{"formula": "Sr3TlMnO6", "sg": "C2/c", "xc": "r²SCAN", "net spin moment [Bohr magnetons per atom]": 0.36}